Calculated properties

Compound & Method & Remark & Result \\
\hline
Hf–Al–O glass (22.1 at.% Hf, 13.5 at.% Al and 64.4 at.% O) & r²SCAN+rVV10 & a learned potential made the glass & harmonic specific heat at 100 K 0.128 J/g·K; harmonic specific heat at 150 K 0.198 J/g·K; harmonic specific heat at 200 K 0.256 J/g·K; harmonic specific heat at 250 K 0.302 J/g·K; harmonic specific heat at 300 K 0.336 J/g·K; harmonic specific heat at 400 K 0.382 J/g·K \\
Al–Hf–O glass (23.9 at.% Al, 13.4 at.% Hf and 62.7 at.% O) & r²SCAN+rVV10 & a learned potential made the glass & Cahill–Pohl κ$_{min}$ at 300 K 1.1 W/mK; high-T Cahill-Watson-Pohl minimum thermal conductivity 1.4 W/mK; longitudinal sound speed c$_L$ 5.89 km/s; shear wave speed 3.17 km/s \\
Zr–Al–La–Ti–O glass (13.1 at.% Zr, 9.5 at.% Al, 9.5 at.% La, 4.4 at.% Ti and 63.5 at.% O) & r²SCAN+rVV10 & a learned potential made the glass; this method failed its lab check; its conductivities tend to be low & Allen-Feldman thermal conductivity at 300 K 0.887 W/mK; 300 K thermal diffusivity 0.377 mm²/s \\
amorphous C43B38Si19 at 2.527 g/cm³ & r²SCAN+rVV10 & a learned potential made the glass & p -6.2 GPa \\